{"compound": "amorphous SiO2 with 4.1 OH per nm²", "system": "reaction O-H* + Ru(dmpd)2 → O-Ru(dmpd)* + Hdmpd (Ru(dmpd)2 = bis(2,4-dimethylpentadienyl)ruthenium) at a full inhibitor layer of acetic acid (bound by AcOH + OH* → C2H3O2* + H2O; 3.4 per nm²), less one molecule per cell,, 1.45 nm² cell, gas at 10 Pa", "method": "transition-state theory on rev-vdW-DF2//r²SCAN+rVV10", "remark": "not checked against measurements; a lower path may exist; a spectator ligand has slipped on or left its metal; an unconfirmed saddle; one patch of a glass that a learned potential made; the slab has a lower form; with estimated vibrations", "log10(k/s⁻¹) from the adsorbed state at 250 °C": -6.5}